{"formula": "tetragonal SrCu4P2", "sg": "P42/mnm", "xc": "r2SCAN meta-GGA", "energy of formation [eV/atom]": -0.44}
{"formula": "LaAlGe2", "sg": "Cmcm", "xc": "r2SCAN meta-GGA", "energy of formation [eV/atom]": -0.56}
{"formula": "LaPrCu2O2S2", "sg": "P4mm", "xc": "r2SCAN meta-GGA", "energy of formation [eV/atom]": -2.21}
{"formula": "monoclinic Rb2Cu2NiF6", "sg": "C2/m", "xc": "r2SCAN+U", "energy of formation [eV/atom]": -2.11}
{"formula": "tetragonal Li2Ce2As2O", "sg": "I4/mmm", "xc": "r2SCAN meta-GGA", "energy of formation [eV/atom]": -1.83}
{"formula": "orthorhombic AgCuF5", "sg": "Cmcm", "xc": "r2SCAN+rVV10", "energy of formation [eV/atom]": -1.49}
{"formula": "monoclinic (NH4)2HPO3·H2O", "sg": "P21/c", "xc": "r2SCAN+rVV10", "energy of formation [eV/atom]": -0.96}
{"formula": "orthorhombic MgCu6Al6", "sg": "Immm", "xc": "r2SCAN meta-GGA", "energy of formation [eV/atom]": -0.22}
{"formula": "tetragonal Ba2IrAgN", "sg": "P4/mmm", "xc": "r2SCAN+rVV10", "energy of formation [eV/atom]": -0.57}
{"formula": "rhombohedral Li4CaBi2", "sg": "R-3m", "xc": "r2SCAN meta-GGA", "energy of formation [eV/atom]": -0.77}
{"formula": "orthorhombic nickel(III) phosphate", "sg": "Pna21", "xc": "r2SCAN+U", "energy of formation [eV/atom]": -1.73}
{"formula": "tetragonal TaNbNi14", "sg": "P4/mmm", "xc": "r2SCAN meta-GGA", "energy of formation [eV/atom]": -0.12}
{"formula": "CoNiPd14", "sg": "Amm2", "xc": "r2SCAN meta-GGA", "energy of formation [eV/atom]": 0.01}
{"formula": "Ba4Mn3CmO12", "sg": "C2/m", "xc": "r2SCAN+U", "energy of formation [eV/atom]": -2.69}
{"formula": "monoclinic PdCuAu4", "sg": "C2/m", "xc": "r2SCAN meta-GGA", "energy of formation [eV/atom]": -0.04}
{"formula": "monoclinic Y4CAs", "sg": "C2/c", "xc": "r2SCAN+rVV10", "energy of formation [eV/atom]": -0.73}
{"formula": "tetragonal NbVGe2Sb2", "sg": "P4mm", "xc": "r2SCAN meta-GGA", "energy of formation [eV/atom]": -0.26}
{"formula": "orthorhombic Ta4Ir5Al", "sg": "Pmmm", "xc": "r2SCAN meta-GGA", "energy of formation [eV/atom]": -0.68}
{"formula": "tetragonal Ca5Au4Zn", "sg": "P4/mmm", "xc": "r2SCAN meta-GGA", "energy of formation [eV/atom]": -0.69}
{"formula": "La4CrOSe6", "sg": "Pmn21", "xc": "r2SCAN meta-GGA", "energy of formation [eV/atom]": -2.28}
{"formula": "BaSr3Zn3", "sg": "R-3m", "xc": "r2SCAN meta-GGA", "energy of formation [eV/atom]": -0.11}
{"formula": "tetragonal LiGa4AlTe8", "sg": "P-42m", "xc": "r2SCAN+rVV10", "energy of formation [eV/atom]": -0.49}
{"formula": "tetragonal CaNi4Cu8", "sg": "I4/mmm", "xc": "r2SCAN meta-GGA", "energy of formation [eV/atom]": -0.02}
{"formula": "monoclinic Pb3Cr2(PO4)4", "sg": "P21/c", "xc": "r2SCAN+U", "energy of formation [eV/atom]": -2.34}
{"formula": "rhombohedral niobium disulfide", "sg": "R3m", "xc": "r2SCAN+rVV10", "energy of formation [eV/atom]": -1.20, "experiment": "NbS2 (phase not stated): formation enthalpy = -356 kJ/mol, or -1.23 eV/atom (298.15 K)"}
{"formula": "PtAgAuZn", "sg": "P4mm", "xc": "r2SCAN meta-GGA", "energy of formation [eV/atom]": -0.27}
{"formula": "tetragonal AcRhAsN", "sg": "P4/nmm", "xc": "r2SCAN meta-GGA", "energy of formation [eV/atom]": -1.02}
{"formula": "CaPtH2F8", "sg": "C2/m", "xc": "r2SCAN+rVV10", "energy of formation [eV/atom]": -2.24}
{"formula": "C12H10FN3O", "sg": "P21", "xc": "r2SCAN+rVV10", "energy of formation [eV/atom]": -0.06}
{"formula": "orthorhombic CuScSn2S5", "sg": "Cmc21", "xc": "r2SCAN meta-GGA", "energy of formation [eV/atom]": -0.87}
{"formula": "trigonal TlPbFeF6", "sg": "P3", "xc": "r2SCAN+U", "energy of formation [eV/atom]": -2.46}
{"formula": "tetragonal HfTi3Zn2", "sg": "P4mm", "xc": "r2SCAN meta-GGA", "energy of formation [eV/atom]": -0.17}